Computed values

Compound & Space group & Method & Formation energy [eV per atom] \\
\hline
trigonal SrMoF$_{6}$ & P312 & r2SCAN+U & -3.3 \\
monoclinic Pt$_{2}$RhO$_{6}$ & C2/m & r2SCAN+rVV10 & -0.7 \\
orthorhombic Sr$_{2}$PtSi$_{3}$ & Fmmm & DFT-r2SCAN & -0.8 \\
triclinic Cu$_{2}$CoTi$_{3}$(PO$_{4}$)$_{6}$ & P1 & r2SCAN+U & -2.4 \\
orthorhombic FrCoS$_{2}$ & Immm & r2SCAN+rVV10 & -0.8 \\
cubic Li$_{2}$PtAl & F-43m & DFT-r2SCAN & -0.7 \\
rhombohedral ScCu$_{4}$Si$_{2}$ & R-3m & DFT-r2SCAN & -0.3 \\
orthorhombic BaRhS$_{2}$ & Cmcm & r2SCAN+rVV10 & -1.4 \\
triclinic Ce$_{4}$MgTi$_{3}$O$_{12}$ & P-1 & r2SCAN+U & -3.6 \\
tetragonal Ca$_{2}$Rh$_{4}$Ga$_{3}$Ge & P-4m2 & DFT-r2SCAN & -0.8 \\
monoclinic Ce$_{5}$C$_{6}$Br$_{3}$ & C2/m & DFT-r2SCAN & -1.0 \\
rhombohedral Cs$_{4}$YbSn$_{3}$Se$_{9}$ & R3 & r2SCAN+rVV10 & -1.1 \\
Mg2Au3 & Fdd2 & DFT-r2SCAN & -0.5 \\
Ac2HgS4 & C2/m & r2SCAN+rVV10 & -1.9 \\
tetragonal BaGeP$_{2}$ & I-42d & r2SCAN+rVV10 & -0.7 \\
LaEuAl3O7 & P21 & DFT-r2SCAN & -3.4 \\